1. CuAsSe (space group Pnma), substitutional Si impurity at the As site (SiAs), site fraction 1/8: PBEsol substitution energy -0.20 eV
2. TiRuIrSn (space group I-4m2), neutral Ru-on-Sn antisite, 32-atom cell, from the pure elements: PET-OMat-S (machine-learned potential) defect formation enthalpy ΔH<sub>f</sub> 1.10 eV